Task: estimate the HSE06 hybrid DFT result for the (010) surface plane of CoTiP [Pnma] (d_slab = 5.3 Å) (remark: doubtful: it includes the strain energy of another functional's geometry).
Answer: specific surface energy 2.88 J/m^2

Task: estimate the DFT-LDA result for the (10-10) surface plane of RuSc6P2 [P-62m] (d_slab = 6.2 Å) (remark: doubtful: it includes the strain energy of another functional's geometry).
Answer: specific surface energy 1.35 J/m^2

Q: What does GGA-PBEsol give for the (311) surface plane of Bi3Ba [Pm-3m] (d_slab = 9.1 Å)?
A: The specific surface energy is 0.41 J/m^2.

Task: estimate the HSEsol result for the (101) surface plane of Fe2GdB2 [I4/mmm] (d_slab = 10.0 Å) (remark: doubtful: it includes the strain energy of another functional's geometry).
Answer: specific surface energy 2.33 J/m^2

Task: estimate the r2SCAN meta-GGA result for the (001) surface of YNi4As2 [P42/mnm] (9.3 Å film).
Answer: specific surface energy 1.66 J/m^2

Q: What does rev-vdW-DF2 give for the (010) surface of Sr2Bi2O2Se3 [C2/m] (4.1 Å film) (remark: doubtful: it includes the strain energy of another functional's geometry)?
A: The specific surface energy is 0.53 J/m^2.

Q: What does r2SCAN meta-GGA give for the (100) surface plane of Zr2Hf2CN [Cmmm] (d_slab = 15.1 Å)?
A: The specific surface energy is 2.18 J/m^2.

Q: What does r2SCAN meta-GGA give for the (10-10) surface of Pb6Se5Te [P-3m1] (11.3 Å film)?
A: The specific surface energy is 0.39 J/m^2.

Q: What does HISS give for the (010) surface plane of AgPtLa2Mg4 [Amm2] (d_slab = 8.8 Å) (remark: doubtful: it includes the strain energy of another functional's geometry)?
A: The specific surface energy is 0.96 J/m^2.

Task: estimate the HISS result for the (100) surface of In2GaAlTe4 [I-42m] (4.1 Å film) (remark: doubtful: it includes the strain energy of another functional's geometry).
Answer: specific surface energy 0.21 J/m^2

Q: What does HISS+SOC give for the (11-20) surface plane of lithium niobite [R3m] (d_slab = 8.7 Å) (remark: doubtful: it includes the strain energy of another functional's geometry)?
A: The specific surface energy is 2.45 J/m^2.

Task: estimate the HSE06 hybrid DFT result for the (100) surface plane of InBiSe3 [Pnma] (d_slab = 9.8 Å).
Answer: specific surface energy 0.22 J/m^2

Task: estimate the PET-OMat-S (machine-learned potential) result for the (110) surface plane of Ni5Ir4 [I4/mmm] (d_slab = 16.5 Å).
Answer: specific surface energy 2.50 J/m^2

Q: What does HSE06 hybrid DFT give for the (110) surface plane of Al5Ni [P4/mmm] (d_slab = 9.9 Å) (remark: doubtful: it includes the strain energy of another functional's geometry)?
A: The specific surface energy is 1.20 J/m^2.

Task: estimate the r²SCAN+SOC result for the (010) surface plane of AgPd5Ca6 [Cmmm] (d_slab = 7.4 Å) (remark: doubtful: it includes the strain energy of another functional's geometry).
Answer: specific surface energy 0.82 J/m^2

Task: estimate the PET-OMat-S (machine-learned potential) result for the (11-20) surface plane of AuLiC2 [P-6m2] (d_slab = 13.1 Å).
Answer: specific surface energy 0.19 J/m^2

Q: What does GAM give for the (100) surface of BaCdBiF [P4/nmm] (4.6 Å film) (remark: doubtful: it includes the strain energy of another functional's geometry)?
A: The specific surface energy is 0.30 J/m^2.

Q: What does DFT-LDA give for the (110) surface plane of Zn2TiMg [Fm-3m] (d_slab = 11.1 Å) (remark: doubtful: it includes the strain energy of another functional's geometry)?
A: The specific surface energy is 1.46 J/m^2.

Q: What does r2SCAN meta-GGA give for the (100) surface plane of PtGeS [Pca21] (d_slab = 11.7 Å)?
A: The specific surface energy is 1.27 J/m^2.

Task: estimate the HSE06 hybrid DFT result for the (110) surface plane of Pd4WV [P4/mmm] (d_slab = 7.7 Å) (remark: doubtful: it includes the strain energy of another functional's geometry).
Answer: specific surface energy 1.98 J/m^2

Task: estimate the HSE12 result for the (010) surface plane of PtCaSi [Pnma] (d_slab = 4.3 Å) (remark: doubtful: it includes the strain energy of another functional's geometry).
Answer: specific surface energy 0.88 J/m^2

Q: What does r2SCAN meta-GGA give for the (100) surface of Au2SnBi [Pmmn] (8.8 Å film)?
A: The specific surface energy is 0.63 J/m^2.

Task: estimate the r2SCAN meta-GGA result for the (010) surface of CsTlCu2Cl4 [I222] (4.0 Å film).
Answer: specific surface energy 0.15 J/m^2

Q: What does r2SCAN meta-GGA give for the (110) surface of InAl5 [P4/mmm] (10.4 Å film)?
A: The specific surface energy is 0.76 J/m^2.

Task: estimate the r²SCAN+D3(BJ)+SOC result for the (010) surface of AgHg2InS4 [Cm] (6.2 Å film) (remark: doubtful: it includes the strain energy of another functional's geometry).
Answer: specific surface energy 0.38 J/m^2

Task: estimate the DFT-LDA result for the (010) surface of K2S2O5 [P21/m] (9.2 Å film) (remark: doubtful: it includes the strain energy of another functional's geometry).
Answer: specific surface energy 0.35 J/m^2

Q: What does r2SCAN meta-GGA give for the (100) surface plane of In3AsSSe2 [Pmn21] (d_slab = 4.1 Å)?
A: The specific surface energy is 0.36 J/m^2.

Task: estimate the r2SCAN meta-GGA result for the (010) surface plane of SnAu9 [C2/m] (d_slab = 8.3 Å).
Answer: specific surface energy 0.92 J/m^2

Task: estimate the mBEEF result for the (001) surface plane of dilead trioxide [Pnma] (d_slab = 5.9 Å) (remark: doubtful: it includes the strain energy of another functional's geometry).
Answer: specific surface energy 0.21 J/m^2

Task: estimate the HSE06 hybrid DFT result for the (100) surface plane of ZnScMg2 [I4/mmm] (d_slab = 9.0 Å) (remark: doubtful: it includes the strain energy of another functional's geometry).
Answer: specific surface energy 1.10 J/m^2

Q: What does r²SCAN+rVV10 give for the (100) surface plane of Pd4Sr2P3 [I-4m2] (d_slab = 8.4 Å)?
A: The specific surface energy is 1.40 J/m^2.

Task: estimate the TM result for the (100) surface of TiPt5 [Cmmm] (5.8 Å film) (remark: doubtful: it includes the strain energy of another functional's geometry).
Answer: specific surface energy 2.68 J/m^2